Ba2BiTaO6 [Pmm2] | r2SCAN+rVV10 (remark: doubtful) | hole effective mass m_h* harmonically averaged over directions: 1.083 m_0
La2SO6 [C2/c], -0.8% biaxial strain in the (010) plane | DFT-PBE (remark: doubtful) | hole effective mass m_h* harmonically averaged over directions: 3.158 m_0
Ba3SrZr2O8 [Amm2], +1.5% uniaxial strain along [001] | mBJ (remark: doubtful) | hole effective mass m_h* harmonically averaged over directions: 1.944 m_0
Al2SeS [P-6m2], +4.5% biaxial strain in the (0001) plane | PBEsol+D3(BJ) | hole effective mass m_h* harmonically averaged over directions: 0.372 m_0 | E_strain: 31.74 meV per atom | average of the two in-plane principal stresses (tension taken as positive): 4.920 GPa
Zn2SSe [P3m1], -1.5% biaxial strain in the (0001) plane | PBE+D3 | hole effective mass m_h* harmonically averaged over directions: 0.322 m_0
Pb4SSeTe2 [R3m] | DFT-PBEsol | hole effective mass m_h* harmonically averaged over directions: 0.581 m_0
β-Ge3N4 [P63/m], +2% biaxial strain in the (0001) plane | DFT-PBE (remark: doubtful) | hole effective mass m_h* harmonically averaged over directions: 3.063 m_0
LaSi2NbO8 [I-4m2], on the lattice of YSi2NbO8 | DFT-PBE (remark: doubtful) | hole effective mass m_h* harmonically averaged over directions: 1.144 m_0
BaTe2 [I4/mcm], -1% biaxial strain in the (001) plane | DFT-PBEsol (remark: doubtful: the gap is so narrow that the bands may be inverted) | hole effective mass m_h* harmonically averaged over directions: 0.350 m_0
K2CuSb [Cmcm] | DFT-r2SCAN | hole effective mass m_h* harmonically averaged over directions: 1.393 m_0
MoO3, two-dimensional crystal, +2.25% biaxial strain in its plane | GLLB-SC | hole effective mass m_h* harmonically averaged over directions: 1.407 m_0
CdZnTe2 [P-4m2], +1.6% uniaxial strain along [001], other dimensions held | DFT-PBEsol | hole effective mass m_h* harmonically averaged over directions: 0.153 m_0 | E_strain: 1.479 meV per atom | applied uniaxial stress (σ > 0 for tension): 0.984 GPa
Zn2SeTe [P3m1] | DFT (LDA) (remark: doubtful: the gap is so narrow that the bands may be inverted) | hole effective mass m_h* harmonically averaged over directions: 0.135 m_0
Li2AgAuPd2O4 [Pmm2] | DFT-PBE (remark: doubtful: the gap is so narrow that the bands may be inverted) | hole effective mass m_h* harmonically averaged over directions: 0.479 m_0
PtAs2 [C2/c] | DFT-PBE (remark: doubtful) | hole effective mass m_h* harmonically averaged over directions: 1.051 m_0
Ag2TeO3 [C2/m] | DFT-PBEsol (remark: doubtful) | hole effective mass m_h* harmonically averaged over directions: 1.101 m_0